Calculated properties

Task: estimate the PET-OMat-S (machine-learned potential) result for YHf2V (space group No. 25).
Answer: atomic volume 22 Å³ per atom

Task: estimate the WC result for NaLuPd6O8 (space group Pm-3) (remark: doubtful: it includes the strain energy of another functional's geometry).
Answer: E_form -1.1 eV per atom

Task: estimate the SevenNet-l3i5 (machine-learned potential) result for CuAl2O2S2 (space group Imma).
Answer: Hill shear modulus 41.96 GPa and Young's modulus E in the Hill approximation 110.6 GPa

Task: estimate the GFN1-xTB (tight binding) result for SnSi4Ge5 (space group R3m) (+2% biaxial strain in the (11-20) plane, other dimensions held) (remark: doubtful: the k-mesh, or the interpolation on it, may be too coarse).
Answer: DOS within ~0.2 eV of EF 0.062 states/eV per atom